Computed values

baddeleyite (ZrO2), complex formed by a niobium substitutional on zirconium and a lanthanum substitutional on zirconium (NbZr–LaZr), charge +1, spin 1/2, about C1 symmetry, nucleus: Zr with 7 O at 2.03 to 2.32 Å, 2.23 Å from the atom with the most spin; DD-PBE0 on HSE06 geometries (remark: a lower, rearranged state exists); quadrupole coupling eQVzz/h of ⁹¹Zr 26.2 MHz; net spin on the atom (in its Voronoi cell) 0.004 electrons